InAl₂P₃ (I4̄m2) / DFT-LDA / computed energy band gap 1.4 eV